First-principles data

amorphous InGaZnO4 of low density (4.75 g/cm³), Ga atom (bonded to 5 O; 3.88 Å from the defect) at interstitial H (charge -1; as H on metal; nearest metals Ga at 1.5 Å, In at 3.0 Å, Ga at 3.2 Å, Ga at 3.4 Å and Ga at 3.5 Å) / LAK on r2SCAN geometries (remark: such values missed their lab check; a learned potential made the glass; usually not the lowest form at this charge) / gallium-71 quadrupolar coupling C_Q -18.7 MHz